Simulation summary

At the PBEsol+DMFT level, an aluminum substitutional on rhodium (AlRh) in MnRh2S4 in I41/amd (1 in 8) shows a largest persistent d-electron local moment in the paramagnet of 4.692 μB and a largest unscreened (instantaneous) d-shell local moment of 4.728 μB.
According to PBEsol+DMFT, a neutral Co vacancy (site 2 of 3) in La2Co3RuGe4 in P-4m2 (30-atom cell) has a largest persistent d-electron local moment in the paramagnet of 0.394 μB and a largest unscreened (instantaneous) d-shell local moment of 1.469 μB.